[PBEsol] Cr2NbO8V (Pmmm): density = 5.147 g/cm³, mean distance to the nearest neighbour = 1.932 Å, lattice constant a = 2.946 Å, lattice constant b = 6.377 Å, lattice constant c = 6.454 Å, mean distance from the Cr site to its 6 nearest neighbours = 1.933 Å
[r2SCAN] O6RuTaTi (P42nm): density = 7.119 g/cm³, mean distance to the nearest neighbour = 1.972 Å, lattice constant a = 4.723 Å, lattice constant c = 8.907 Å, mean distance from the Ru site to its 6 nearest neighbours = 2.048 Å
[r2SCAN] Mo13Nb3 (Amm2): density = 9.882 g/cm³, mean distance to the nearest neighbour = 2.735 Å, lattice constant a = 8.964 Å, lattice constant b = 6.357 Å, lattice constant c = 9.000 Å, mean distance from the Nb site to its first shell of neighbours = 2.843 Å
[r2SCAN] CoFeNi8 (Cmmm): density = 9.086 g/cm³, mean distance to the nearest neighbour = 2.456 Å, lattice constant a = 3.483 Å, lattice constant b = 17.62 Å, lattice constant c = 3.481 Å, mean distance from the Ni site to its 12 nearest neighbours = 2.469 Å
[r2SCAN] OP3Zr4 (Cmmm): density = 5.806 g/cm³, mean distance to the nearest neighbour = 2.505 Å, lattice constant a = 7.268 Å, lattice constant b = 10.25 Å, lattice constant c = 3.637 Å, mean distance from the P site to its 6 nearest neighbours = 2.600 Å
[HSE06] In2Pd4Sb2Ti3Zr (C2): density = 7.889 g/cm³, mean distance to the nearest neighbour = 2.663 Å, lattice constant a = 8.755 Å, lattice constant b = 12.45 Å, lattice constant c = 6.183 Å, β of the conventional cell = 134.9 °
[HSE06] AlGaMgSe3Te (P1): density = 4.215 g/cm³, mean distance to the nearest neighbour = 2.461 Å, lattice constant a = 5.837 Å, lattice constant b = 5.940 Å, lattice constant c = 6.810 Å, mean distance from the Mg site to its 4 nearest neighbours = 2.639 Å
[r2SCAN] AuBa6Cd (I4/mmm): density = 4.749 g/cm³, mean distance to the nearest neighbour = 3.700 Å, lattice constant a = 5.938 Å, lattice constant c = 22.47 Å, mean distance from the Cd site to its 8 nearest neighbours = 3.533 Å